According to HSE06 on r²SCAN geometries, Se_Si at the 30° Shockley partial in Si [Fd-3m, cubic] (Burgers vector 1/6⟨112⟩, line along ⟨110⟩, glide plane (111), core structure: glide set, with its core atoms paired along the line, one defect per 15.4 Å of line) (remark: the same calculation in r2SCAN missed its lab check) has a defect–dislocation interaction energy, attraction counted as positive, Fermi energy 0.16 eV above the valence band edge of 0.24 eV and a defect–dislocation interaction energy, attraction counted as positive, Fermi energy 1.11 eV above the valence band edge of 1.08 eV.
According to r2SCAN, substitutional Ti on the Ga site at the Ga core of a Lomer dislocation in GaAs [F-43m, cubic] (Burgers vector 1/2⟨110⟩, line along ⟨110⟩, glide plane (001), core structure: 5/7 ring, one defect per 16.0 Å of line) (remark: this method missed its lab check in Si; may be much too strong, as the cell's other dislocations add to the shear; the clean dislocation would itself be charged; the crystal between the cell's cores is strongly sheared) has a binding energy to the dislocation in charge state 0 (positive = attractive) of 0.51 eV.